DFT results

KNaThF6 (No. 147) by r2SCAN meta-GGA => EFG Vzz (K) -0.22 ×10²¹ V/m², K-site field-gradient asymmetry parameter 0.00, magnitude of CQ(K) 0.314 MHz, highest K NQR frequency 0.157 MHz, EFG Vzz (Na) 1.59 ×10²¹ V/m², Na-site field-gradient asymmetry parameter 0.00
KCuHfTe2S (Cmcm) by r2SCAN+rVV10 => average K Bader charge 0.80 e, average Cu Bader charge 0.31 e, average Hf Bader charge 1.97 e, average Te Bader charge -0.95 e, average S Bader charge -1.18 e
CsRbC2 (Pnma) by r2SCAN meta-GGA => ΔE(VB1–VB2) 0.00 eV
Cs2HgPu3O12 (No. 12) by r2SCAN meta-GGA => electron effective mass me* at 20° from the (001) normal 6.2 m_e, conduction-band effective mass along b 10 m_e